{"compound": "MnSi2", "space_group": "P6422", "method": "SevenNet-0 (machine-learned potential)", "remark": "without LO-TO splitting", "maximum zone-center phonon frequency (no LO-TO splitting) [1/cm]": 364}
{"compound": "LaH2Br", "space_group": "R-3m", "method": "r2SCAN+D3(BJ)", "remark": "without LO-TO splitting", "maximum zone-center phonon frequency (no LO-TO splitting) [1/cm]": 1094}
{"compound": "ordered Ti0.25Zr0.75O2", "space_group": "I-42m, no. 121", "method": "DFT-PBEsol", "remark": "without LO-TO splitting", "maximum zone-center phonon frequency (no LO-TO splitting) [1/cm]": 730}
{"compound": "ZrSnO4", "space_group": "I41/amd, no. 141", "method": "WC", "remark": "without LO-TO splitting", "maximum zone-center phonon frequency (no LO-TO splitting) [1/cm]": 811}
{"compound": "InSn", "space_group": "P4/mmm", "system": "+2% uniaxial strain along [100], other dimensions held", "method": "DFT-PBEsol", "remark": "without LO-TO splitting", "maximum zone-center phonon frequency (no LO-TO splitting) [1/cm]": 92}
{"compound": "ordered ZnSe0.25Te0.75", "space_group": "R3m, no. 160", "method": "PET-OMAD-S (machine-learned potential)", "remark": "without LO-TO splitting", "maximum zone-center phonon frequency (no LO-TO splitting) [1/cm]": 218}
{"compound": "Sc6Sn2SiTe3", "space_group": "C2/m, no. 12", "system": "at 1 GPa", "method": "PET-OMAD-S (machine-learned potential)", "remark": "without LO-TO splitting", "maximum zone-center phonon frequency (no LO-TO splitting) [1/cm]": 321}
{"compound": "Sr3ZnIn2", "space_group": "P4/mmm, no. 123", "method": "PET-OMat-S (machine-learned potential)", "remark": "without LO-TO splitting", "maximum zone-center phonon frequency (no LO-TO splitting) [1/cm]": 108}
{"compound": "LiVCoAl", "space_group": "F-43m, no. 216", "method": "PET-OMat-S (machine-learned potential)", "remark": "without LO-TO splitting", "maximum zone-center phonon frequency (no LO-TO splitting) [1/cm]": 511}
{"compound": "Ta3Se", "space_group": "Pm-3n, no. 223", "method": "DFT-HSE06", "remark": "without LO-TO splitting", "maximum zone-center phonon frequency (no LO-TO splitting) [1/cm]": 247}
{"compound": "Ga2MoWO8F2", "space_group": "P-4m2", "system": "+1.6% uniaxial strain along [100]", "method": "DFT-r2SCAN", "remark": "without LO-TO splitting", "maximum zone-center phonon frequency (no LO-TO splitting) [1/cm]": 1016}
{"compound": "PdZr2", "space_group": "I4/mcm", "method": "BEEF-vdW", "remark": "without LO-TO splitting", "maximum zone-center phonon frequency (no LO-TO splitting) [1/cm]": 230}
{"compound": "Pt2B", "space_group": "P63/mmc, no. 194", "system": "+2.25% equibiaxial strain in (0001), other strain components zero", "method": "DFT-HSE06", "remark": "without LO-TO splitting", "maximum zone-center phonon frequency (no LO-TO splitting) [1/cm]": 474}
{"compound": "Pb4SSe2Te", "space_group": "R3m", "system": "+1.5% biaxial strain in the (11-20) plane", "method": "DFT-r2SCAN", "remark": "without LO-TO splitting", "maximum zone-center phonon frequency (no LO-TO splitting) [1/cm]": 198}
{"compound": "LaCoGa5", "space_group": "P4/mmm, no. 123", "method": "DFT-HSE06", "remark": "without LO-TO splitting", "maximum zone-center phonon frequency (no LO-TO splitting) [1/cm]": 232}
{"compound": "LaZnAs", "space_group": "P63/mmc, no. 194", "method": "DFT-r2SCAN", "remark": "without LO-TO splitting", "maximum zone-center phonon frequency (no LO-TO splitting) [1/cm]": 240}